Simulation summary

Formula	Symmetry	Case	Method	Remark	Result
S + Pb system (two neutral atoms in free space)	-	lowest electronic state identified	scalar-relativistic r2SCAN	-	ε_HOMO(R = 0.3 Å) -3.83 eV; ε_HOMO(R = 0.35 Å) -2.08 eV; ε_HOMO(R = 0.4 Å) -1.76 eV; ε_HOMO(R = 0.45 Å) -2.40 eV; ε_HOMO(R = 0.5 Å) -2.53 eV; ε_HOMO(R = 0.6 Å) -2.72 eV
polar orthorhombic (Pca21) HfO2 with Sc on 3.12% of the cation sites and H on 1.56% of the anion sites	-	stress-free, one quasi-random Hf31ScO63H cell	r2SCAN+rVV10	not checked against measurements	lattice constant a 5.226 Å; lattice parameter b 5.017 Å; c-axis lattice parameter 5.045 Å
amorphous phase of In-Ga-Zn-O with 3:1:2 cation stoichiometry	-	O atom (bonded to 2 In, 1 Ga and 1 Zn at 1.96 to 2.26 Å), no defects, quench #6	r2SCAN with semicore states	such values missed their lab check; a learned potential made the glass	C_Q (e²qQ/h) of ¹⁷O -2.07 MHz
gas-phase dissociation Mo(CO)2(CNMe) → Mo(CO)2 + CNMe	-	CNMe: methyl isocyanide	B2GP-PLYP-D3(BJ)//ωB97X-D3(BJ)	not checked against measurements; a ground state's spin is unsure	BDE at 0 K 2.75 eV
wurtzite Al0.83Sc0.17N with Lu on 4.17% of the cation sites	-	stress-free, one quasi-random Al38Sc8Lu2N48 cell, uniform polarization reversal through the layered hexagonal structure	DFT (r2SCAN)	the same calculation in r2SCAN+rVV10 missed its lab check; real films switch at far lower fields	forward-switching intrinsic Ec, from the steepest gradient of the energy–polarization path 21.9 MV/cm; intrinsic switching field from the maximum slope of the energy path, backward 21.9 MV/cm
gas-phase SiH3⁺ formation via e⁻ + Si5H12 → Si(SiH3)3 + SiH3⁺ + 2e⁻	-	-	B2GP-PLYP-D3(BJ)//ωB97X-D3(BJ)	not checked against measurements	0 K thermochemical threshold energy 11.12 eV
Gd,Ta co-doped antipolar orthorhombic Pbca Hf0.5Zr0.5O2 with 6.25% Gd and 6.25% Ta on the cation sites	-	zero stress, one Hf14Zr14Gd2Ta2O64 special quasirandom structure (SQS)	r2SCAN+rVV10	not checked against measurements	E − E_Pca2_1 -17.1 meV per formula unit
Cl on O's site in amorphous InGaZnO4 of low density (5.53 g/cm³)	-	at an O site originally bonded to Ga at 1.86 Å, Zn at 1.96 Å, In at 2.11 Å	hybrid DFT (HSE06)	a learned potential made the glass; not checked against measurements; one site in one model	energy of reaction of ½Cl2 with the oxygen vacancy of charge 0 to give a filled site of charge +1 (Fermi level at the bottom of the conduction band, negative if energetically favourable) -2.32 eV; energy of reaction of ½Cl2 with the oxygen vacancy of charge +2 to give a filled site of charge +1 (Fermi level at the bottom of the conduction band, negative if energetically favourable) -2.47 eV
CHC adsorbed on Si/Ti-terminated Ti5Si3(0001)	-	A = 1.44 nm²	rev-vdW-DF2	not checked against measurements	mean energy of formation per adsorbate from CH4(g) and H2(g) at 4.2 per nm² 2.03 eV
interstitial F in amorphous In-Ga oxide (In:Ga = 2:1)	-	charge -1, as a fluoride ion, with F bonded to Ga at 1.87 Å, In at 2.24 Å	DFT (r2SCAN)	a learned potential made the glass	largest harmonic vibrational wavenumber with only the defect atoms free to move 458 cm^-1; Bader charge q_Bader of that F -0.80 e
the gas-phase reaction Al(CH3CH(CH2)CH3)2(iPr-amd) → Al(CH3CH(CH3)NC(CH3)NCHCH3)(CH3CH(CH2)CH3)2 + CH3	-	iPr-amd: N,N'-diisopropylacetamidinate	a collision-limit estimate on PBE0-D3(BJ) with Lindemann falloff	not checked against measurements	log10 of the upper-bound rate coefficient in s⁻¹ (300 °C, 100 Pa N2 buffer gas) -8.2
orthorhombic LaRhZn	Pnma, no. 62	after r2SCAN structural relaxation, unit cell with b < a < c	r2SCAN + SOC	-	G/A (ballistic) across (001) 0.228 ×10¹⁵ S/m²; G/A (ballistic) across (100) 0.269 ×10¹⁵ S/m²; G/A (ballistic) across (010) 0.386 ×10¹⁵ S/m²; G/A (ballistic) across (110) 0.367 ×10¹⁵ S/m²; G/A (ballistic) across (101) 0.267 ×10¹⁵ S/m²; G/A (ballistic) across (011) 0.381 ×10¹⁵ S/m²
amorphous GaZnO_x (Ga/Zn = 1/1)	-	Zn atom (bonded to 4 O; 2.58 Å from the defect) at interstitial H (charge +1; as a hydroxyl; nearest metals Ga at 2.4 Å, Ga at 2.5 Å, Ga at 2.5 Å, Zn at 2.6 Å and Zn at 2.7 Å)	DFT (r2SCAN)	not checked against measurements; a learned potential made the glass; without the cell's charged background, about 0.2 eV higher per unit of positive charge; with the core hole its sign may differ	initial-state Zn 1s core-level shift (CLS) from the mean Zn binding energy in the defect-free film 0.52 eV; Zn 1s binding energy shift without final-state effects, relative to the same atom in the absence of the defect 0.23 eV
clean AlN(10-10) surface	-	surface Al atom (bonded to 3 N, and to O of the adsorbate; level with the adsorbate-free surface's top heavy atom) beside intact adsorbed HCOOH, coverage 1.08 × 10¹⁴ cm⁻²	PBEsol ΔSCF on r2SCAN+rVV10 geometries	its lab check passed, but had no case like this; at best metastable, as a reacted form is lower	Al 2p3/2 BE shift from the substrate signal 0.50 eV
In4AsP3	P-43m	interstitial Na, an ordered alloy, in the growth that favours it most, with chemical potentials relative to the elements of -0.7 eV for Na	r2SCAN+rVV10 with HSE06 band edges + a hydrogenic model with r2SCAN's band mass	a lower state may be missing; not checked against measurements	formation energy in the 0 charge state with the Fermi level at the valence band maximum 1.05 eV
one W atom filling a single Si vacancy 1.6 Å beneath the Ni/Si-terminated (010) facet of NiSi	-	lattice constants ordered b < a < c	r2SCAN+rVV10 on rescaled rev-vdW-DF2 geometries	the same calculation in rev-vdW-DF2 missed its lab check on pure metals; a host atom moved far off its site; metastable, as a structure with a displaced host atom lies lower	W_Si defect formation energy with chemical potentials from solid W and solid Si 2.17 eV; E_seg (vs. equivalent site 5.0 Å deep, negative when this site is preferred) -1.25 eV